- low quartz (silicon(IV) oxide), vacancy–Sn defect pair (V_O–Sn_Si), charge +1, spin 1/2, about C1 symmetry, nucleus: O with 1 Si at 1.60 Å and 1 Sn at 1.93 Å, 1.93 Å from the atom with the most spin: DD-PBE0 on HSE06 geometries (remark: this charge is never the stable one) isotropic ¹⁷O hyperfine constant A_iso -66.7 MHz, anisotropic ¹⁷O hyperfine coupling constant b (A∥ = a + 2b) -10.9 MHz, quadrupolar coupling constant χ of oxygen-17 -5.88 MHz, spin-up minus spin-down electron count in the atom's Voronoi cell 0.064 electrons